Computed values

With GGA-PBEsol, we obtain for CsBrCl2 (R-3m, #166) a bulk modulus B of 13 GPa.
Calculations on Rh4ZrMg2Ge (P4/mmm, #123) with r²SCAN yield a ΔE_f of -0.76 eV/atom.